Computed values

Compound; Symmetry; Case; Method; Remark; Surface energy [J/m2]
B19 PtTi; -; (100) slab, 4.6 Å thick layer; DFT (PBEsol); doubtful: it includes the strain energy of another functional's geometry; 2.1
anti-CdI2-type Ti2O; P-3m1; (11-20) surface, 5.9 Å film; SevenNet-0 (machine-learned potential); -; 1.6